Formula, Symmetry, System, Method, Result
orthorhombic Br1 N3, Cmc2_1, at 4 GPa, r2SCAN+D3(BJ), harmonic average of the effective mass of holes over crystal directions 3.818 m_0
NiAs-type AlAs, P6_3/mmc, +2% (0001) biaxial strain, DFT (PBEsol), electronic DOS in a window of about ±0.2 eV centered on the Fermi energy 0.176 states/eV per atom; average band velocity magnitude at EF 7.323 10⁵ m/s; E(ε) − E(0) 5.705 meV per atom; average in-plane stress (σxx + σyy)/2 (tensile > 0) 2.896 GPa